ordered Ge1.5Sn1.5N4 (space group #166) | PET-OMAD-S (machine-learned potential) | bulk modulus 201 GPa
Ag3In4 (space group Amm2) | GGA-PBEsol | bulk modulus 65 GPa
CsRbGeF6 (space group #216) | SevenNet-0 (machine-learned potential) | bulk modulus 15 GPa
kappa-Fe3AlC | GGA-PBEsol (remark: doubtful) | bulk modulus 180 GPa
Mg2SiGeAs4 (space group #82) | SevenNet-0 (machine-learned potential) | bulk modulus 53 GPa
TaVTeSe7 (space group P1) | PET-OMat-S (machine-learned potential) | bulk modulus 45 GPa
Li2H4O2BrCl (space group P21/m) | GGA-PBEsol | bulk modulus 28 GPa
InAlNSb (space group #160) | GGA-PBE | bulk modulus 61 GPa